DFT results

Task: estimate the r2SCAN+rVV10 result for non-crystalline Sn0.52In0.38Zn0.1O1.71 (remark: a learned potential made the glass; this method failed its lab check; its conductivities tend to be low).
Answer: AF thermal conductivity at 100 K 0.449 W/m-K, AF thermal conductivity at 150 K 0.594 W/m-K, AF thermal conductivity at 200 K 0.694 W/m-K, AF thermal conductivity at 250 K 0.764 W/m-K, AF thermal conductivity at 400 K 0.873 W/m-K and AF thermal conductivity at 500 K 0.905 W/m-K

Q: What does r2SCAN+rVV10 give for non-crystalline silicon zirconium oxynitride (Zr/(Si+Zr) = 0.16, N/(N+O) = 0.29) (remark: a learned potential made the glass; this method failed its lab check; its conductivities tend to be low)?
A: The AF thermal conductivity at 600 K is 1.10 W/m-K.

Q: What does r2SCAN+rVV10 give for non-crystalline Ge0.23As0.28Se0.32S0.17 (remark: a learned potential made the glass; this method failed its lab check; its conductivities tend to be low)?
A: The AF thermal conductivity at 100 K is 0.139 W/m-K, the AF thermal conductivity at 150 K is 0.149 W/m-K, the AF thermal conductivity at 200 K is 0.153 W/m-K, the AF thermal conductivity at 250 K is 0.155 W/m-K, the AF thermal conductivity at 400 K is 0.158 W/m-K and the AF thermal conductivity at 500 K is 0.159 W/m-K.

Task: estimate the r2SCAN+rVV10 result for non-crystalline Ta0.31Ge0.3Si0.24Nb0.15O2.23 (remark: a learned potential made the glass; the cells have voids; this method failed its lab check; its conductivities tend to be low).
Answer: AF thermal conductivity at 600 K 0.722 W/m-K

Task: estimate the r2SCAN+rVV10 result for non-crystalline Al0.51Ca0.49O1.255 (remark: a learned potential made the glass; this method failed its lab check; its conductivities tend to be low).
Answer: AF thermal conductivity at 600 K 1.20 W/m-K

Task: estimate the r2SCAN+rVV10 result for non-crystalline Zn0.56In0.24Si0.2O1.32 (remark: a learned potential made the glass; this method failed its lab check; its conductivities tend to be low).
Answer: AF thermal conductivity at 100 K 0.418 W/m-K, AF thermal conductivity at 150 K 0.530 W/m-K, AF thermal conductivity at 200 K 0.602 W/m-K, AF thermal conductivity at 250 K 0.651 W/m-K, AF thermal conductivity at 400 K 0.727 W/m-K and AF thermal conductivity at 500 K 0.751 W/m-K

Task: estimate the r2SCAN+rVV10 result for non-crystalline In0.12As0.26Te0.62 (remark: a learned potential made the glass; this method failed its lab check; its conductivities tend to be low).
Answer: AF thermal conductivity at 100 K 0.128 W/m-K, AF thermal conductivity at 150 K 0.132 W/m-K, AF thermal conductivity at 200 K 0.134 W/m-K, AF thermal conductivity at 250 K 0.135 W/m-K, AF thermal conductivity at 400 K 0.136 W/m-K and AF thermal conductivity at 500 K 0.136 W/m-K

Task: estimate the r2SCAN+rVV10 result for non-crystalline Hf0.55Nb0.45O2.225 (remark: a learned potential made the glass; this method failed its lab check; its conductivities tend to be low).
Answer: AF thermal conductivity at 100 K 0.389 W/m-K, AF thermal conductivity at 150 K 0.540 W/m-K, AF thermal conductivity at 200 K 0.654 W/m-K, AF thermal conductivity at 250 K 0.738 W/m-K, AF thermal conductivity at 400 K 0.879 W/m-K and AF thermal conductivity at 500 K 0.925 W/m-K